Computed values

[DFT-PBEsol] chalcopyrite CuAlS2, neutral Al_Cu defect, simulation box of 32 atoms (remark: doubtful): net spin moment of the cell = 0.195 μB, largest spin moment on one atom = 0.002 μB
[DFT (LDA)] ordered H2Cd0.5Zn0.5O2 (P2/m), Cu_Zn defect, 1 out of 4: net spin moment of the cell = 1 μB, largest spin moment on one atom = 0.602 μB
[DFT (r2SCAN)] Mg3S2Te (P3m1), Al_Mg defect (next to 1 S and 3 Te), 1 out of 12 (remark: doubtful): net spin moment of the cell = 0.222 μB, largest spin moment on one atom = 0.025 μB
[DFT-PBEsol] ordered W0.5Mo0.5Se2, neutral v_Mo defect in a sheet, simulation box of 36 atoms: net spin moment of the cell = 2 μB, largest spin moment on one atom = 0.177 μB
[DFT (r2SCAN)] In5AlN6 (P3m1), Si substituting for N (site 1 of 6), 1 in 18 (remark: doubtful: the moment doesn't fit the electron count, so bands are partly filled on this k-mesh): net spin moment of the cell = 1.107 μB, largest spin moment on one atom = 0.196 μB
[DFT-PBE] InAl5Sb6 (C222), neutral Al vacancy (site 2 of 3), 24-atom cell (remark: doubtful): net spin moment of the cell = 0.235 μB, largest spin moment on one atom = 0.018 μB
[DFT (r2SCAN)] ordered In0.5GaAl0.5O3 (Cm), Zn_Ga defect (4-fold site), 1 out of 8: net spin moment of the cell = 1 μB, largest spin moment on one atom = 0.256 μB
[DFT (LDA)] ordered Cd0.25Zn0.75S0.5Se0.5 (Cm), Cu_Zn defect (next to 4 Se), ε_biaxial = +2.4%, strain plane (11-20) in the ordered-cell basis, doping level 1/12 (remark: doubtful): net spin moment of the cell = 0.109 μB, largest spin moment on one atom = 0.035 μB